DFT results

LAK on r2SCAN geometries run on InGaZnO4 quenched into the amorphous state at 270 K ps⁻¹, O atom (bonded to 1 In, 1 Ga and 2 Zn; 3.63 Å from the defect) at an O vacancy (charge 0; the missing O was bonded to 1 In and 3 Zn; nearest metals In at 1.4 Å, Zn at 1.7 Å, Zn at 2.1 Å, Zn at 2.4 Å and Ga at 3.7 Å) (remark: such values missed their lab check; a learned potential made the glass) finished: ¹⁷O NMR quadrupolar coupling parameter C_Q = -3.04 MHz